DFT results

Compound & Case & Functional & Remark & Result \\
\hline
a-InGaZnO$_4$ (cooling rate 270 K/ps) & O atom (bonded to 1 In, 1 Ga and 1 Zn at 1.82 to 2.06 Å), defect-free, melt-quenched sample 5 & DFT (r2SCAN) & such values missed their lab check; a learned potential made the glass & oxygen-17 quadrupolar coupling C_Q 6.23 MHz; η$_Q$ 0.51 \\
amorphous indium gallium zinc oxide with an atomic ratio of In:Ga:Zn = 2:1:1 & O atom (bonded to 1 In, 1 Ga and 1 Zn at 1.80 to 2.07 Å), defect-free, melt-quenched sample 1 & LAK on r2SCAN geometries & such values missed their lab check; a learned potential made the glass; the sign means little, as η is near 1 & oxygen-17 quadrupolar coupling C_Q 3.83 MHz \\
amorphous indium gallium zinc oxide with an atomic ratio of In:Ga:Zn = 1:1:2 & O atom (bonded to 1 In and 3 Zn at 1.85 to 2.24 Å), defect-free, melt-quenched sample 1 & r2SCAN with semicore states & such values missed their lab check; a learned potential made the glass; the sign means little, as η is near 1 & oxygen-17 quadrupolar coupling C_Q -2.40 MHz \\
amorphous indium gallium zinc oxide with an atomic ratio of In:Ga:Zn = 2:2:1 & O atom (bonded to 1 In, 1 Ga and 1 Zn; 2.87 Å from the defect) at interstitial H (charge -1; as H on metal; nearest metals In at 1.7 Å, Ga at 2.5 Å, Ga at 2.6 Å, Zn at 3.2 Å and Ga at 3.3 Å) & LAK on r2SCAN geometries & such values missed their lab check; a learned potential made the glass; usually not the lowest form at this charge; includes a lasting rearrangement of the glass; the sign means little, as η is near 1 & oxygen-17 quadrupolar coupling C_Q 3.07 MHz \\